PdAu₄In [C2/m, No. 12], (100) face, d_slab = 8.7 Å by r²SCAN+SOC => electron work function 5.05 eV
Sc5GaN6 [C2/m], (010) surface, 4.7 Å film by GGA-PBEsol => electron work function 3.47 eV
LaIrIn2 [Cmcm], (010) surface, 10.2 Å film by BEEF-vdW => electron work function 3.34 eV
CaCo₄As₂, slab cut parallel to the (100) plane, thickness ≈ 14 Å, indices referred to the ordered cell, Bi substituted for the outermost As by vdW-DF-cx => electron work function 3.74 eV
RuPt₂Ni₂Al₅ [P4mm, No. 99], (110) face, d_slab = 8.5 Å by LDA => electron work function 5.03 eV
LaRhNiSi₂ [P4/nmm, No. 129], (100) face, d_slab = 6.1 Å by r²SCAN => electron work function 3.86 eV
TaV₄Mo₅ [P4/mmm, No. 123], (110) face, d_slab = 8.7 Å by HSE => electron work function 4.67 eV
Sc₆AsS₅ [C2/m, No. 12], (010) face, d_slab = 11.0 Å by HSE => electron work function 2.76 eV
TiZn [P4/mmm, No. 123], (101) face, d_slab = 13.5 Å by HSE => electron work function 4.37 eV
Au₅Cu₄, slab cut parallel to the (001) plane, approximately 7 Å thick, with Zn on the outermost Au sites by HSE => electron work function 4.01 eV
Pt₄Pd₄Bi [I4/mmm, No. 139], (110) face, d_slab = 12.0 Å by r²SCAN+SOC => electron work function 5.38 eV
Hf4ZrSTe9 [Cm], sheet, 1 layer by r²SCAN+D3(BJ)-ATM => electron work function 4.85 eV
HfPt₃Pd₄ [Immm, No. 71], (010) face, d_slab = 6.0 Å by TM => electron work function 4.91 eV
V₄Pd₅, slab cut parallel to the (001) plane, roughly 7 angstroms thick by GGA-PBEsol => electron work function 4.51 eV
MnPd3Al4 [P4/mmm], (110) surface, 10.5 Å film by GGA-PBEsol => electron work function 4.82 eV
WPt₂Ni [I4/mmm, No. 139], (100) face, d_slab = 3.8 Å by HSE => electron work function 5.60 eV
UCoAs₂ [P4/nmm, No. 129], (100) face, d_slab = 7.8 Å by r²SCAN => electron work function 4.26 eV
Ba₅ZnIn₂ [Pbam, No. 55], (010) face, d_slab = 14.1 Å by SOGGA => electron work function 2.09 eV
Ta₂NbP₃ [R32, No. 155], (10-10) face, d_slab = 8.2 Å by r²SCAN+SOC => electron work function 4.16 eV
PdAu₂Sn₄ [C2/m, No. 12], (110) face, d_slab = 7.8 Å by r²SCAN+D3(BJ)-ATM => electron work function 4.38 eV
Mn₃Sb, slab cut parallel to the (111) plane, approximately 9 Å thick, with Fe on the outermost Mn sites by rMS-RPBEl => electron work function 4.17 eV
Zr₂Rh₂In [P4/mbm, No. 127], (100) face, d_slab = 7.5 Å by r²SCAN+D3(BJ)-ATM+SOC => electron work function 3.58 eV
V₂WMo₂ [R-3m, No. 166], (0001) face, d_slab = 8.9 Å by HSE => electron work function 4.01 eV
OsSbTe [P2₁/c, No. 14], (110) face, d_slab = 8.9 Å by HSE03 => electron work function 4.73 eV
ordered W₀.₇₅Mo₀.₂₅ [P4/nmm, No. 129], (100) face, d_slab = 4.7 Å by HSE => electron work function 3.85 eV
AuSn₅Sb₄ [I4/mmm, No. 139], (100) face, d_slab = 4.2 Å by HISS (remark: doubtful) => electron work function 4.65 eV
V3S2 [I4/mmm], sheet, 1 layer by r²SCAN+rVV10 => electron work function 4.42 eV
SrIr₂SnSb [P4/nmm, No. 129], (100) face, d_slab = 8.8 Å by r²SCAN+SOC => electron work function 3.82 eV
Y₃PSb₂ [I4/mmm, No. 139], (100) face, d_slab = 8.4 Å by r²SCAN => electron work function 3.77 eV
AuIn6Bi2 [P2/m], (110) surface, 7.6 Å film by MS1 => electron work function 3.92 eV
CuBiO3 [Pnma], (100) surface, 9.9 Å film by HISS => electron work function 5.80 eV
TiVRuSn [F-43m, No. 216], (110) face, d_slab = 4.4 Å by HSE => electron work function 4.32 eV